formula; case; theory; remark; calculated bandgap shift upon doping, measured between the host-like band edges [eV]
Ga-site-doped GaN (P63mc, [Y]/([Y]+[Ga]) = 2.78%, N_Y = 1.2×10²¹ cm⁻³); periodic array of neutral dopants, at the undoped r2SCAN lattice, no spin-orbit coupling; HSE06 on r²SCAN geometries; this method missed its lab check; 0.086
SiGe (space group F-43m) doped with 7.3×10²⁰ cm⁻³ O occupying 3.12% of the Si sublattice; ordered alloy, periodic array of neutral dopants, at the undoped r2SCAN lattice, site symmetry 3m, no spin-orbit coupling; LAK on r²SCAN geometries; "not checked against measurements; another form is close in energy, and other methods may prefer it; other states lie between the host-like edges"; 0.195
diamond (Fd-3m structure) in which tin substitutes for 3.12% of the carbon atoms (5.5×10²¹ impurities per cubic centimeter); periodic array of neutral dopants, at the undoped r2SCAN lattice, no spin-orbit coupling; LAK on r²SCAN geometries; "the same calculation in HSE06 missed its lab check; other states lie between the host-like edges"; -0.865
MgZnO2 (Pmc21) with In on 6.25% of the Zn sites (1.3×10²¹ cm⁻³); ordered alloy, periodic array of neutral dopants, at the undoped r2SCAN lattice, no spin-orbit coupling; HSE06 on r²SCAN geometries; this method missed its lab check; -0.329
MgZnO2, Pmc2₁ phase, with 12.5% of Mg replaced by Ce (2.6 × 10^21 cm^-3); ordered alloy, periodic array of neutral dopants, at the undoped r2SCAN lattice, no spin-orbit coupling; TASK on r²SCAN geometries; the same calculation in HSE06 missed its lab check; -0.052
2H-MoS2 (P63/mmc) with Ti on 12.5% of the Mo sites (2.3×10²¹ cm⁻³); bulk layered crystal, periodic array of neutral dopants, at the undoped r2SCAN+rVV10 lattice, no spin-orbit coupling; LAK on r²SCAN+rVV10 geometries; the same calculation in HSE06 missed its lab check; -0.304
wurtzite CdS (P63mc) with I on 2.78% of the S sites (5.5×10²⁰ cm⁻³); periodic array of neutral dopants, at the undoped r2SCAN+rVV10 lattice, no spin-orbit coupling; HSE06 on r²SCAN geometries; this method missed its lab check; -0.055
cubic SrTiO3 (Pm-3m) with La on 12.5% of the Sr sites (2.1×10²¹ cm⁻³); periodic array of neutral dopants, at the undoped r2SCAN lattice, no spin-orbit coupling; LAK on r²SCAN geometries; "the same calculation in HSE06 missed its lab check; forms that distort the whole host were lower"; 0.232